[HSE06] N_O point defect close to the interface of amorphous HfO2 on amorphous InGaZn4O7, 4.0 Å from interface 2 in a-InGaZn4O7, coordinated by 1 Ga and 2 Zn (remark: one site in one model; this method missed its lab check): one third of the trace of the 14N hyperfine tensor A, atom with the most spin, charge state +4 = 54.8 MHz
[HSE06] monoclinic zirconium oxide in P2_1/c, #14, O-site S, charge +1, spin 1/2, on the O site with 3 Zr at a mean 2.09 Å, about C1 symmetry, nucleus: Zr with 6 O at 2.07 to 2.20 Å and 1 S at 2.47 Å, 2.47 Å from the atom with the most spin (remark: this charge is never the stable one): ⁹¹Zr quadrupole coupling constant C_Q = 26.7 MHz, quadrupole asymmetry parameter = 0.49, net unpaired spin inside the atomic Voronoi polyhedron = -0.001 electrons, atomic s spin population ρ_s (PAW sphere) = -0.001 electrons, p-orbital spin population in the atom's PAW sphere = -0.001 electrons, integrated d spin density inside the atomic PAW sphere = -0.003 electrons
[r2SCAN ΔSCF on r2SCAN+rVV10 geometries] hydroxylated wurtzite ZnO(0001) with a bridging OH density of 5.6 × 10¹⁴ cm⁻², surface O atom (bonded to H and 2 Zn; accepting an H bond from O; 0.2 Å above the adsorbate-free surface's top heavy atom) beside the adsorbed product of the step O-H* + SnMe(NMe2)3 → O-SnMe(NMe2)2* + HNMe2, θ = 0.92 nm⁻² (remark: its lab check passed, but had no case like this; the slab has an unscreened polarization field; the product may have lower forms): relaxation contribution to the O 1s chemical shift with respect to the substrate peak = 0.99 eV
[r2SCAN ΔSCF on r2SCAN+rVV10 geometries] Si(100)-(2×1) with every dimer capped by one OH and one H, the OH groups aligned on one side of the row, C atom (in a molecule with no bond to the surface; bonded to 3 C) of intact adsorbed benzaldehyde, θ = 0.85 nm⁻² (remark: not checked against measurements; the surface is metastable, as it has a lower form; at best metastable, as a reacted form is lower; less sure, as electrons probably drifted into a level that the hole pulls down): core-level C 1s binding-energy shift (relative to C bonded to 3 C in gaseous benzaldehyde) = -0.55 eV, final-state (screening) part of the C 1s shift (relative to C bonded to 3 C in gaseous benzaldehyde) = -1.16 eV
[r2SCAN] 4H-carborundum, complex of C-site S and a Si vacancy defect, 4H polytype, charge -1, C1 but nearly Cs symmetry, atom: the defect's S, with 3 Si as neighbours: ω_E (stiffest axis, all other atoms clamped) = 403 1/cm, ν̃_E (intermediate-stiffness axis, all other atoms fixed) = 395 1/cm, Einstein wavenumber along the softest principal axis (all other atoms fixed) = 309 1/cm
[RPBE] Co at the Ir(111)/β-Si3N4(0001) coincidence interface, area per solute 1.60 nm², supercell with 25:3 surface cells, rotation angle 30°, in-plane strains in Si3N4 of 3.2% and 3.2% (remark: not checked against measurements; an idealized interface, with no sites tried inside the Si3N4): solute binding energy at the most stable site relative to a substitutional site in bulk Ir, negative if bound = -0.39 eV
[HSE06 on r2SCAN geometries] amorphous Ga-Zn oxide (Ga:Zn = 1:1), H atom (neighbours Zn at 1.64 Å (which has 3 O), Ga at 1.77 Å (4 O); nearest O at 2.46 and 2.48 Å) at interstitial H (charge -1; as H on metal; nearest metals Zn at 1.6 Å, Ga at 1.8 Å, Zn at 2.4 Å, Ga at 3.0 Å and Zn at 3.1 Å) (remark: such values missed their lab check, which had only other elements; a learned potential made the glass; usually not the lowest form at this charge): C_Q(²H) = 0.056 MHz, η (EFG) = 0.51
[CCSD(T)//ωB97X-D3(BJ)] gas-phase ligand-exchange reaction NbI5 + SiH(CH3)3 → NbHI4 + SiI(CH3)3 (remark: not checked against measurements): ΔH_rxn at 298 K = -13.9 kJ/mol
[r2SCAN on HSE06 geometries] HfZrO4 in Pc, Sc on Hf's site next to W on Hf's site, polar orthorhombic phase, Hf and Zr in alternate (001) planes, charge 0, spin 1/2, about C1 symmetry, nucleus: Zr with 7 O at 2.03 to 2.25 Å, 3.47 Å from the atom with the most spin (remark: hardly checked against measurements for such a metal; the isotropic part is numerically unsure by about 3 MHz; the isotropic part lacks core polarization; in a test radical the isotropic part was over 25% off the all-electron value): isotropic component of the ⁹¹Zr hyperfine tensor = -10.8 MHz
[rev-vdW-DF2] Al(iPr-amd) adsorbed on Al-terminated NiAl(100), iPr-amd: N,N'-diisopropylacetamidinate (remark: this method missed its lab check): energy of formation from Al(s), CH4(g), NH3(g) and H2(g) = 4.10 eV
[r2SCAN molecular dynamics] Si3N4 (amorphous, rearranged, with NH2 and NH), one impact of a neutral 25 eV He atom, normally incident, aimed 1.12 Å from N at depth 4.2 Å and 0.41 Å from Si at depth 5.2 Å, substrate temperature 0 K, depths relative to the highest substrate atom, negative above it (remark: the pseudopotentials make the closest collision's repulsion too low; one trajectory, not a mean; a learned potential made the glass): potential energy gained by the system at time 0.4 fs = 0.00 eV, potential energy gained by the system at time 2.2 fs = 0.02 eV, potential energy gained by the system at time 4.1 fs = 0.05 eV, potential energy gained by the system at time 6 fs = 0.09 eV, potential energy gained by the system at time 7.9 fs = 0.16 eV, potential energy gained by the system at time 9.8 fs = 0.52 eV
[HSE06] zircon (ZrSiO4), complex of Si-site P and Si-site P, most stable geometry for each charge state (remark: the pair may not be bound; not checked against measurements): Fermi level above E_V at which the stable charge state changes between +2 and 0, for a hydrostatic volume change of -1.5% = 5.469 eV, Fermi level above E_V at which the stable charge state changes between +2 and 0, for a hydrostatic volume change of +1.5% = 5.348 eV, ε(+2/0) − E_VBM at -2% biaxial (001) strain = 5.415 eV, ε(+2/0) − E_VBM at +2% biaxial (001) strain = 5.397 eV, defect level E(+2/0) − E_v in the most stable orientation, uniaxially stressed along [100] to -1% strain = 5.409 eV, defect level E(+2/0) − E_v in the most stable orientation, uniaxially stressed along [100] to +1% strain = 5.410 eV
[PBE0-D3(BJ)/SMD//B3LYP-D4] the aqueous cleavage of the Si-Si bond of SiHF2-SiH3 (a cluster model of silicon) by water (helped by H3PO4), 3 further explicit waters, etchant at 1 mol/L, associative path (remark: this method missed its lab check): reactant-complex free energy at 25 °C, referenced to the free reactants = 16.2 kJ/mol, Gibbs free energy difference ΔG at 25 °C of transition state 1 (Si-O formation accompanied by H transfer) with respect to the sum of the isolated reactants = 42.0 kJ/mol, ΔG of the adduct intermediate with respect to the separate reactants at 25 °C = 29.4 kJ/mol, Gibbs free energy of TS2 (Si–Si cleavage and H transfer) relative to the separated reactants at 25 °C = 96.3 kJ/mol, free energy of the product complex with respect to the isolated reactants at 25 °C = -86.1 kJ/mol
[r2SCAN+rVV10] P21/c ZrO2 co-doped with 3.12% Y on the cation sublattice and 1.56% Cl on the anion sublattice, fully relaxed, single Zr31YO63Cl SQS (remark: not checked against measurements): pseudocubic lattice parameter, shortest axis = 5.145 angstrom, b_pc (a_pc ≤ b_pc ≤ c_pc) = 5.268 angstrom, longest pseudocubic lattice constant = 5.273 angstrom
[r2SCAN+rVV10 on rescaled r2SCAN geometries] hafnium diboride (HfB2) in P6/mmm, #191, V_Hf–H complex (remark: not checked against measurements): base-10 logarithm of the number of vacancies per host atom needed to bind half of the hydrogen atoms at 100 °C = -18.4, base-10 logarithm of the number of vacancies per host atom needed to bind half of the hydrogen atoms at 400 °C = -10.6, base-10 logarithm of the number of vacancies per host atom needed to bind half of the hydrogen atoms at 800 °C = -7.1
[rev-vdW-DF2 with HSE06 band edges] orthorhombic antimony(III) selenide, P in an interstitial position, each chemical potential set to the energy per atom of the pure element (remark: a lower state may be missing; not checked against measurements): defect formation energy at mid-gap = 1.07 eV, equilibrium charge state for a mid-gap Fermi level = 3 e
[binary-encounter-Bethe (BEB) theory on G0W0 levels//ωB97X-D3(BJ)] gaseous Ta(GeH3)Cl4, name: tetrachloro(germyl)tantalum (remark: not checked against measurements): total ionisation cross section σ_ion for 10 eV electrons = 0.0632 Å², total ionisation cross section σ_ion for 12 eV electrons = 0.513 Å², total ionisation cross section σ_ion for 15 eV electrons = 3.57 Å², total ionisation cross section σ_ion for 20 eV electrons = 9.55 Å², total ionisation cross section σ_ion for 30 eV electrons = 17.0 Å², total ionisation cross section σ_ion for 50 eV electrons = 22.3 Å²
[HISS] N on Si's site with added H near the interface of pseudomorphic Si0.75Ge0.25 on Si(001), depth in Si0.75Ge0.25 = 3.1 Å, relative to interface 1 (remark: one site in one model; not checked against measurements): ΔE(passivation) with H2 molecules as the source or sink of atoms, for ε_F at midgap in Si0.75Ge0.25 (negative values exothermic) = -0.77 eV
[harmonic transition-state theory on rev-vdW-DF2] SiHCl3(ads) → SiCl3(ads) + H(ads) on Si-terminated CoSi2(111) at an EtCp precoverage of 3.4 nm⁻², surface cell area 1.49 nm² (remark: this method missed its lab check on clean surfaces' barriers; the layer has a lower arrangement that the search missed; the barrier may be too high, as the path starts above the reactants' lowest state; the layer rearranges into a higher form than its reference, and a lower one may exist; the barrier may be too low, as DFT didn't follow the whole path; may be too fast, as any rise to the separated fragments isn't counted): log10 of the forward rate coefficient in s⁻¹ at 200 °C = -10.7, log10 of the forward rate coefficient in s⁻¹ at 300 °C = -6.7, log10 of the forward rate coefficient in s⁻¹ at 400 °C = -3.8, log10 of the reactive sticking probability at 300 °C, assuming no blocking by the layer = -19.4
[PBEsol on r2SCAN geometries] titanium (Ti) in P6_3/mmc, #194, S replacing Ti at the peak of the γ-surface path for a 1/3[-12-10] displacement on (10-10) (remark: not checked against measurements; a lower structure may be missing): segregation energy at the site closest to the fault plane (negative = bound) = -0.001 eV, E_seg at the most stable site near the fault, negative for binding = -0.479 eV
[LAK with a full core hole on r2SCAN geometries] amorphous In-Ga-Zn oxide (In:Ga:Zn = 1:4:1), O atom (neighbours Ga at 1.88 Å (which has 4 O), Ga at 1.96 Å (5 O), Ga at 2.02 Å (5 O); 2.61 Å from the defect) at an O vacancy (charge +2; the missing O was bonded to 1 In and 2 Ga; nearest metals In at 1.8 Å, Ga at 2.2 Å, Ga at 2.5 Å, In at 3.2 Å and Ga at 3.5 Å) (remark: such values missed their lab check; a learned potential made the glass; includes a lasting rearrangement of the glass): O K-edge absorption onset shift relative to the same atom without the defect = 0.26 eV, ΔE_centroid (O K-edge XAS, relative to the same atom without the defect) = -0.21 eV
[PBE0-D3(BJ)/SMD//B3LYP-D4] In-N bond breaking by HBr(aq) in InN modeled as an In(OH)2(H2O)-NH2 cluster, extra explicit H2O: 3, etchant: 1 mol/L, preassociated, pathway: metal binds incoming ligand first (remark: this method missed its lab check; includes the metal's uptake of water; the metal may hold too few waters): reactant-complex free energy at 25 °C, referenced to the free reactants = -52.8 kJ/mol, Gibbs free energy change from the separated reactants to the bond-intact intermediate bearing a new non-water ligand on the metal center at 25 °C = -68.3 kJ/mol, free energy of the product complex with respect to the isolated reactants at 25 °C = -54.7 kJ/mol
[HSE06 ΔSCF on r2SCAN+rVV10 geometries] (10-10) surface of AlN with one NH2 group bound to each outermost aluminum atom and one hydrogen atom to each outermost nitrogen atom, Cl atom (bonded to Zr; one of 4 alike) of intact adsorbed ZrCl4, θ = 1.08 nm⁻² (remark: its lab check passed, but had no case like this): binding energy E_b of the chlorine 2p3/2 level with respect to the vacuum level of the surface without adsorbates (calibrated to one measured line) = 202.49 eV
[r2SCAN] β-gallia in C2/m, #12, Ga-site K, charge state -2, at the Ga site coordinated by 6 O at 1.94–2.07 Å: net atomic charge from Bader analysis for one O atom 2.3 Å from the center of the defect = -1.31 e, mean QTAIM charge q(O) of 3 atoms 2.4 Å from the centre of the defect = -1.30 e, mean QTAIM charge q(O) of 2 atoms 2.5 Å from the centre of the defect = -1.30 e, net atomic charge from Bader analysis for one O atom 3.0 Å from the center of the defect = -1.30 e, mean net Bader charge of 2 gallium atoms located 3.1 Å from the center of the defect (algebraically lower of 2 site types there) = 1.88 e, mean Bader charge on the 2 Ga atoms in the higher-valued of 2 groups at 3.1 Å from the defect centre = 1.99 e
[LAK on r2SCAN geometries] amorphous mixed oxide of indium, gallium and zinc in the atomic proportions 2:3:1, O atom (bonded to 2 Ga and 1 Zn; 2.95 Å from the defect) at interstitial H (charge -1; as H on metal; nearest metals Ga at 1.6 Å, Ga at 2.3 Å, Ga at 2.5 Å, Ga at 2.7 Å and Ga at 3.0 Å) (remark: such values missed their lab check; a learned potential made the glass; usually not the lowest form at this charge): ¹⁷O quadrupolar coupling constant C_Q = 3.17 MHz
[r2SCAN (VASP)] aluminium antimonide (AlSb) in F-43m, #216, Sb_Al at the (111) intrinsic stacking fault, 0 charge state, referenced to the corresponding site in the bulk (remark: not checked against measurements): E_seg (hexagonal stacking, 0.5 Å from the fault midplane toward the cation face) = -0.189 eV, relative defect energy ΔE at a hexagonal (h) site 3.1 Å from the fault mid-plane towards the anion-polar face = -0.037 eV, E_seg (cubic stacking, 4.0 Å from the fault midplane toward the cation face) = -0.116 eV, E_seg (cubic stacking, 11.2 Å from the fault midplane toward the cation face) = -0.004 eV
[LC-ωPBE-D3(BJ)/SMD//B3LYP-D4] aqueous cleavage of the Al-O bond of [Al(OH)3-OSi(OH)3]⁻ (a cluster model of a silicate of Al) by water, hydrolysis pathway, in pure water, 3 extra water molecules treated explicitly (remark: this method missed its lab check; the metal has fewer neighbors than in many solids, so may react far more easily than its film; the metal may hold too few waters; ωB97M-V's barriers on metals are below measured ones; forms with a further bridge, which can be much lower, were left out): Gibbs free energy barrier at 25 °C (largest rise from the reactants or any preceding minimum) = 57.7 kJ/mol, log10 of the Eyring rate constant per bond (s⁻¹) in pure water at 25 °C = 2.7
[PBEsol ΔSCF on HSE06 geometries] (001)Si/HfO2 structure, Hf atom (bonded to 5 O at 1.99 to 2.08 Å and 1 Cl at 2.73 Å; bonded to the added Cl; 2.5 Å into the amorphous HfO2 from the interface) at a Si dangling bond (backed by three Si) with added Cl (charge 0; at the interface) in a stack (remark: atoms' shifts narrowly missed their lab check; one small model of the interface; a final state kept from drawing electrons into an empty level; the frozen core made Hf's shifts 21% too large in test molecules): Hf 4f core-level shift with respect to the mean binding energy in the interior of a-HfO2 without the defect = -0.07 eV, hafnium 4f chemical shift excluding final-state screening, referred to the average photoemission line inside the amorphous HfO2 film without the defect = 0.08 eV, screening contribution to the Hf 4f binding-energy shift with respect to the average inside the a-HfO2 without the defect = -0.15 eV
[B2GP-PLYP-D3(BJ)//ωB97X-D3(BJ)] neutral-ligand loss channel Pt(OH)(Me-amd) + e⁻ → Pt(OH)⁻ + Me-amd for the isolated molecule, Me-amd: N,N'-dimethylacetamidinato (remark: not checked against measurements): thermodynamic threshold energy at 0 K = 2.23 eV
[r2SCAN] interstitial C at the Σ5 (310)[001] symmetric tilt grain boundary in bcc Mo, coverage of 1 C per 0.31 nm² of grain boundary, loaded in tension perpendicular to the boundary at 0 K without Poisson contraction, 52-site bicrystal supercell with a smallest lateral dimension of 5.2 Å and boundaries separated by 13 Å, strain referenced to the pristine bicrystal's length: length of the Mo–Mo bond that lengthens most under the load, at the highest stress = 3.42 angstrom, radius of the largest void, to the nearest nucleus, at the highest stress = 2.3 angstrom, maximum interatomic lateral slip at the point of maximum stress = 0.2 angstrom
[binary-encounter-Bethe (BEB) theory on Hartree-Fock orbitals with an ωB97M-V threshold] gaseous Zn(SiH3), name: (silyl)zinc (remark: this method missed its lab check): maximum total electron-impact ionization cross section = 8.24 Å²
[r2SCAN+rVV10] ZrO2:(Sr,W) in the polar Pca2₁ phase, on 6.25% and 6.25% of cation sites respectively, fully relaxed, single Zr28Sr2W2O64 SQS (remark: not checked against measurements; uncertain, as one strain is very soft): isotropic aggregate bulk modulus, (K_V + K_R)/2 = 184 GPa, arithmetic mean of the Voigt and Reuss shear moduli = 95 GPa